Task: estimate the DFT (PBE) result for CsAgCu2Se2 (No. 12).
Answer: formation energy -0.5 eV/atom

As measured, Na4MgSi2Se6 (C2) has a band gap of 2.85 eV (monoclinic).
Q: What does HSE06 hybrid DFT give for Na4MgSi2Se6 (No. 5)?
A: The calculated band gap is 3.8 eV.